Simulation summary

| compound | system | functional | remark | result |
|---|---|---|---|---|
| a Si dangling bond (backed by three O) near the interface of SiO2 on Si(111) (model 2) | 1.2 Å into the amorphous SiO2 from interface 1 | HSE06 | one site in one model | total spin moment in charge state 0 1 μB; Si–O bond length, the shortest bond of the Si atom, in charge state 0 1.622 Å; IAO partial charge on Si (charge state 0) 1.38 e; highest Hirshfeld atomic spin density, on Si, q = 0 0.69 μB |
| nitrogen occupying one sulfur site in a single layer of 2H-MoS₂ in vacuum with both in-plane lattice constants expanded by 2% | - | HSE06 | such sites, shapes and spins missed their lab check | net spin polarization N_↑ − N_↓ in the +1 charge state 0.0 μB; d(N–Mo) to the nearest neighbour at q = +1 1.98 Å; Bader (QTAIM) charge of the N atom, q = +1 -1.13 e; net spin polarization N_↑ − N_↓ in the 0 charge state 1 μB; d(N–Mo) to the nearest neighbour at q = 0 2.00 Å; Bader (QTAIM) charge of the N atom, q = 0 -1.12 e |